Relaxed structures from a DFT study of the reaction Si3H8* → SiH3SiHSiH3* + H* on Si-terminated TaSi2(10-12) precovered with 7.9 CH3 per nm²

They can include metastable forms and reference structures, such as a clean host or a free molecule. Learned potentials proposed many of the starting structures, and made any amorphous part.

A slab (C12H36Si60Ta27), relaxed in rev-vdW-DF2 with the first 45 atoms held:
135
Lattice="14.3049 0 0 -4.6427 10.6756 0 0 0 27.5" pbc="T T F"
Si 10.787 1.638 6
Si 6.519 2.264 6.038
Si -0.298 5.197 6
Si 9.74 5.822 6.038
Si 2.923 8.755 6
Si -1.344 9.381 6.038
Si 13.721 0.529 6.488
Si 2.636 4.087 6.488
Si 5.857 7.646 6.488
Ta 8.317 0.564 6.88
Si 4.068 1.101 6.86
Ta 11.538 4.123 6.88
Si 7.289 4.66 6.86
Ta 0.454 7.681 6.88
Si 10.509 8.218 6.86
Ta 0.257 3.004 7.31
Ta 3.478 6.563 7.31
Ta 6.698 10.121 7.31
Ta 1.67 0.107 7.74
Ta 4.891 3.665 7.74
Ta 8.112 7.224 7.74
Si 9.069 3.049 7.759
Si -2.015 6.607 7.759
Si 1.205 10.166 7.759
Si 12.182 1.921 8.132
Si 1.098 5.48 8.132
Si 4.319 9.038 8.132
Si 6.761 2.045 8.581
Si 2.493 2.671 8.62
Si 9.981 5.604 8.581
Si 5.714 6.229 8.62
Si -1.103 9.162 8.581
Si 8.935 9.788 8.62
Si 9.695 0.936 9.069
Si -1.389 4.494 9.069
Si 1.831 8.053 9.069
Si 0.042 1.508 9.442
Si 3.263 5.067 9.442
Si 6.483 8.625 9.442
Ta 4.291 0.971 9.461
Ta 7.512 4.53 9.461
Ta 10.733 8.088 9.461
Ta 10.536 3.411 9.891
Ta -0.548 6.97 9.891
Ta 2.672 10.528 9.891
Ta 11.954 0.515 10.305
Si 5.062 3.472 10.324
Si 8.265 7.001 10.296
Ta 4.09 7.645 10.284
Si -2.818 10.552 10.298
Ta 0.868 4.096 10.394
Si 11.371 5.863 10.648
Si 8.147 2.346 10.68
Si 0.319 9.401 10.72
Si 1.697 6.699 11.135
Si 2.631 2.45 11.245
Si 12.81 3.113 11.194
Si 9.142 9.578 11.204
Si 4.968 10.245 11.155
Si 5.932 6.021 11.318
Si -2.147 8.477 11.749
Si 5.633 1.392 11.755
Si 8.791 4.919 11.889
Ta 3.492 5.006 11.941
Ta 0.242 1.311 11.968
Ta 6.754 8.579 11.993
Si 10.245 1.958 12.119
Si -0.818 5.476 12.083
Si 2.558 9.008 12.183
Ta 9.808 7.336 12.288
Ta 3.31 0.238 12.353
Ta 6.484 3.771 12.513
Ta 7.918 0.854 12.742
Ta 11.102 4.458 12.788
Si 4.423 7.504 12.848
Ta 0.159 7.915 13.001
Si 1.206 4.78 13.14
Si 4.061 2.786 13.153
Si 12.341 2.083 13.283
Si 7.491 6.433 13.32
Si -3.667 9.807 13.312
Si -2.264 6.788 13.545
Si 1 10.325 13.498
Si 7.927 10.376 13.576
Si 8.816 3.14 13.74
Si 5.038 9.823 13.732
Si 2.42 6.73 13.916
H 3.155 0.632 14.461
C 3.37 1.742 14.621
H 0.491 2.924 14.733
H 7.604 0.828 14.844
C 0.82 3.97 14.826
C 5.955 4.079 14.758
H 5.211 4.89 14.816
C 12.048 3.096 14.896
H 11.727 4.186 14.861
C 6.551 0.409 15.001
H 2.417 2.142 14.978
C 7.707 6.552 15.217
C -3.395 9.468 15.191
H 5.502 3.219 15.281
H 0.04 4.55 15.341
C 0.172 8.016 15.327
H -2.438 8.935 15.289
H 1.729 4.002 15.44
H 6.796 4.38 15.384
H 8.209 7.512 15.402
H 6.014 1.239 15.474
H 4.081 1.719 15.459
H 11.279 2.579 15.473
H -1.339 3.137 15.49
C 8.02 10.538 15.506
H 8.333 5.75 15.628
H -0.613 8.722 15.64
H 10.133 8.836 15.638
C 5.003 9.45 15.619
C 8.935 3.079 15.671
C 2.849 6.379 15.747
H 6.741 6.558 15.745
H 2.081 10.289 15.739
H 13.536 0.462 15.796
H 3.541 5.524 15.799
H -0.083 7.042 15.777
H 1.101 8.354 15.81
H -3.332 10.41 15.76
H 11.765 0.363 15.89
H 9.473 2.16 15.947
H 5.732 8.685 15.922
H 3.995 9.095 15.877
H 8.086 9.558 15.999
H 7.929 3 16.104
H 9.45 3.935 16.13
H 3.354 7.241 16.205
H 5.18 10.366 16.202
H 1.956 6.156 16.345
